Computed values

[harmonic transition-state theory on RPBE//rev-vdW-DF2] SiH2Cl2(ads) → SiHCl2(ads) + H(ads) over Si-precovered (14.4 per nm²) Ru/Si-terminated RuSi(110) of the CsCl type, A = 0.97 nm² (remark: the surface itself rearranges): lg(k_rev/s⁻¹) at 300 °C, site-normalised, unit coverages = 2.6
[harmonic transition-state theory on r²SCAN+rVV10//rev-vdW-DF2] reaction Ru(tmm)(CO)3* → Ru(CO)3* + tmm* on Al/Ru-terminated RuAl(110), tmm: trimethylenemethane (remark: the same calculation in rev-vdW-DF2 missed its lab check on barriers; DFT didn't follow the whole path; the slab's lower magnetic state isn't used): lg(k_rev/s⁻¹) at 300 °C, site-normalised, unit coverages = 0.1, log10 γ at 300 °C, γ = reaction probability per gas-surface collision = 0.0
[harmonic transition-state theory on optB88-vdW//rev-vdW-DF2] SiH2Cl2* → SiH2Cl* + Cl* on the Si-terminated TaSi2(10-12) surface with 3.9 N(CH3)2/nm² preadsorbed, A = 1.53 nm² (remark: the same calculation in rev-vdW-DF2 missed its lab check on clean surfaces' barriers; the layer rearranges into a higher form than its reference, and a lower one may exist; further bonds break past the saddle): lg(k_rev/s⁻¹) at 300 °C, site-normalised, unit coverages = 2.4, log₁₀ of the reaction probability per gas-surface collision at 300 °C, without blocking by the layer = -8.8
[harmonic transition-state theory on optB88-vdW//rev-vdW-DF2] Zn(C2H5)2Br* dissociation to Zn(C2H5)2* + Br* at the (110) surface of tungsten (remark: the same calculation in rev-vdW-DF2 missed its lab check on barriers; only an estimate, as no saddle converged; a reactant or product has no intact minimum): lg(k_rev/s⁻¹) at 300 °C, site-normalised, unit coverages = -7.2
[harmonic transition-state theory on RPBE//rev-vdW-DF2] Si2H6* → SiH3SiH2* + H* on the Si-terminated CoSi2(111) surface with 3.6 CO/nm² preadsorbed, A = 1.12 nm² (remark: an adsorbed state may be short-lived): lg(k_rev/s⁻¹) at 300 °C, site-normalised, unit coverages = 3.6
[harmonic transition-state theory on RPBE//rev-vdW-DF2] surface reaction H2O2_ads → OOH_ads + H_ads on Rh(111) with 9.9 × 10¹⁴ cm⁻² of preadsorbed CO, A = 1.01 nm² (remark: an adsorbed state may be short-lived): lg(k_rev/s⁻¹) at 300 °C, site-normalised, unit coverages = 6.9
[harmonic transition-state theory on RPBE//rev-vdW-DF2] the reaction SiH3CH3* → SiH2CH3* + H* on Si-terminated MnP-type RhSi(011) (axes b < a < c) precovered with 20.2 Rh per nm², 1.58 nm² cell (remark: the saddle has no imaginary mode on a rigid slab; the saddle is mainly another motion than the bond's breaking; further bonds break past the saddle): lg(k_rev/s⁻¹) at 300 °C, site-normalised, unit coverages = -4.9, log10 γ at 300 °C, γ = reaction probability per gas-surface collision = 0.0
[harmonic transition-state theory on r²SCAN+rVV10//rev-vdW-DF2] dissociation of adsorbed CH2C into adsorbed CH2 and adsorbed carbon on the Si-terminated HfSi(210) surface (axis setting b < c < a) (remark: the same calculation in rev-vdW-DF2 missed its lab check on barriers; the surface itself rearranges): lg(k_rev/s⁻¹) at 300 °C, site-normalised, unit coverages = -0.6
[harmonic transition-state theory on rev-vdW-DF2] elementary step SiH2Cl2* → SiHCl2* + H* on the Ni/Si-terminated NiSi(111) surface precovered by 1.9 Me-amd nm⁻², 1.54 nm² cell, Me-amd: N,N'-dimethylacetamidinate (remark: this method missed its lab check on clean surfaces' barriers; the layer rearranges into a higher form than its reference, and a lower one may exist; the barrier may be too high, as the path starts above the reactants' lowest state; the search may have missed a lower arrangement of the layer; the saddle is mainly another motion than the bond's breaking): lg(k_rev/s⁻¹) at 300 °C, site-normalised, unit coverages = -1.1
[harmonic transition-state theory on r²SCAN+rVV10//rev-vdW-DF2] surface reaction SiH2I2* → SiH2I* + I* over Si-terminated NbSi2(10-12) with a preadsorbed I density of 5.2 per nm², A = 1.53 nm² (remark: the same calculation in rev-vdW-DF2 missed its lab check on clean surfaces' barriers; the surface itself rearranges; an adsorbed state may be short-lived; a lower path, on which other bonds change too, may exist): lg(k_rev/s⁻¹) at 300 °C, site-normalised, unit coverages = -5.7
[harmonic transition-state theory on rev-vdW-DF2] reaction TaHCp2* → TaCp2* + H* on N-terminated ε-TaN(10-11) (remark: this method missed its lab check on barriers): lg(k_rev/s⁻¹) at 300 °C, site-normalised, unit coverages = 6.2
[harmonic transition-state theory on optB88-vdW//rev-vdW-DF2] Si3H8* → SiH3SiHSiH3* + H* on δ-Ni2Si(100) (b < a < c), Ni-terminated, 13.4 Si nm⁻² precoverage, A = 1.05 nm² (remark: the same calculation in rev-vdW-DF2 missed its lab check on clean surfaces' barriers; the surface itself rearranges): lg(k_rev/s⁻¹) at 300 °C, site-normalised, unit coverages = -2.8
[harmonic transition-state theory on RPBE//rev-vdW-DF2] the reaction Al(N(CH3)2)2(Cp)* → Al(N(CH3)2)(Cp)* + N(CH3)2* on Al/Cu-terminated η2-CuAl(001) (axes b < c < a): lg(k_rev/s⁻¹) at 300 °C, site-normalised, unit coverages = 8.4, log10 γ at 300 °C, γ = reaction probability per gas-surface collision = -1.4
[harmonic transition-state theory on RPBE//rev-vdW-DF2] Pt(111): cyclo[CH2CH2CH2CH2CH2]* → cyclo[CH2CH2CH2CH2CH]* + H*: lg(k_rev/s⁻¹) at 300 °C, site-normalised, unit coverages = 7.5, log10 γ at 300 °C, γ = reaction probability per gas-surface collision = -13.0
[harmonic transition-state theory on RPBE//rev-vdW-DF2] the reaction Ru(EtCp)(dmpd)* → Ru(cyclo[C(CHCH3)CHCHCHCH])(dmpd)* + H* on Ru(0001), dmpd: 2,4-dimethylpentadienyl (remark: an adsorbate's ring lies on the surface, and has nearly left its metal): lg(k_rev/s⁻¹) at 300 °C, site-normalised, unit coverages = -1.4
[harmonic transition-state theory on optB88-vdW//rev-vdW-DF2] reaction Zr(CH3CH(CH2)CH3)CpCl2* → Zr(CH3C(CH2)CH3)CpCl2* + H* on Al-terminated D023-ZrAl3(110) (remark: the same calculation in rev-vdW-DF2 missed its lab check on barriers; a bond is so stretched that an adsorbate may be little more than its pieces; the barrier may be too low, as DFT didn't follow the whole path): lg(k_rev/s⁻¹) at 300 °C, site-normalised, unit coverages = 11.1
[harmonic transition-state theory on optB88-vdW//rev-vdW-DF2] reaction Si3H8* → SiH3SiH2* + SiH3* on Si-terminated PtSi(011) (axes b < a < c) precovered with 4.4 PF3 per nm², A = 1.58 nm² (remark: the same calculation in rev-vdW-DF2 missed its lab check on clean surfaces' barriers; the surface itself rearranges; the layer rearranges into a higher form than its reference, and a lower one may exist; an adsorbed state may be short-lived; the layer rearranges into a lower form than its reference; the layer has a lower arrangement that the search missed; the search may have missed a lower arrangement of the layer; only an estimate, as no saddle converged; may be too fast, as any rise to the separated fragments isn't counted): lg(k_rev/s⁻¹) at 300 °C, site-normalised, unit coverages = 4.5
[harmonic transition-state theory on r²SCAN+rVV10//rev-vdW-DF2] N2O* → N2* + O* on Cp-precovered Ir(111) (1.9 Cp/nm²), A = 1.61 nm² (remark: the same calculation in rev-vdW-DF2 missed its lab check on clean surfaces' barriers; the layer has a lower arrangement that the search missed; counts from the reactant's rearranged layer; the top may be too high, as its layer is in a higher form than the reactant's): lg(k_rev/s⁻¹) at 300 °C, site-normalised, unit coverages = -7.5, log₁₀ of the reaction probability per gas-surface collision at 300 °C, without blocking by the layer = 0.0
[harmonic transition-state theory on RPBE//rev-vdW-DF2] the reaction Al(iPr-amd)(C2H5)2* → Al(C2H5)2* + iPr-amd* on Al-terminated NiAl(100), iPr-amd: N,N'-diisopropylacetamidinate: lg(k_rev/s⁻¹) at 300 °C, site-normalised, unit coverages = -4.9, log10 γ at 300 °C, γ = reaction probability per gas-surface collision = -16.4
[harmonic transition-state theory on optB88-vdW//rev-vdW-DF2] ligand loss from adsorbed Mo(N(CH3)2)4 to adsorbed Mo(N(CH3)2)3 plus adsorbed N(CH3)2 on the (321) face of molybdenum precovered with 7.2 C per nm², A = 1.67 nm² (remark: the same calculation in rev-vdW-DF2 missed its lab check on clean surfaces' barriers; the surface itself rearranges): lg(k_rev/s⁻¹) at 300 °C, site-normalised, unit coverages = -12.1, log₁₀ of the reaction probability per gas-surface collision at 300 °C, without blocking by the layer = 0.0
[harmonic transition-state theory on optB88-vdW//rev-vdW-DF2] the reaction Mo(NH3)I3* → MoI3* + NH3* on Mo/N-terminated β-Mo2N(001) (remark: the same calculation in rev-vdW-DF2 missed its lab check on barriers; the program warned about an electronic state; no saddle, as the path falls straight to the products; further bonds break past the saddle): lg(k_rev/s⁻¹) at 300 °C, site-normalised, unit coverages = 7.3
[harmonic transition-state theory on r²SCAN+rVV10//rev-vdW-DF2] dissociation of Al(acac)(CH3)2* into Al(CH3)2* and acac* (acac = acetylacetonate) at Ni(111), acac: acetylacetonate (remark: the same calculation in rev-vdW-DF2 missed its lab check on barriers; DFT didn't follow the whole path): lg(k_rev/s⁻¹) at 300 °C, site-normalised, unit coverages = 12.8, log10 γ at 300 °C, γ = reaction probability per gas-surface collision = 0.0
[harmonic transition-state theory on rev-vdW-DF2] the reaction Ti(CH3NCH2)(N(CH3)2)2(Cp)* → Ti(N(CH3)2)2(Cp)* + CH3NCH2* on Si/Ti-terminated C54-TiSi2(131) (axes a < b < c) (remark: this method missed its lab check on barriers; the barrier may be too low, as DFT didn't follow the whole path; an earlier saddle may be higher): lg(k_rev/s⁻¹) at 300 °C, site-normalised, unit coverages = -4.4
[harmonic transition-state theory on RPBE//rev-vdW-DF2] dissociation of adsorbed SiHF3 into SiHF2* and F* on Si-terminated Mo5Si3(110): lg(k_rev/s⁻¹) at 300 °C, site-normalised, unit coverages = -2.0, log10 γ at 300 °C, γ = reaction probability per gas-surface collision = -14.7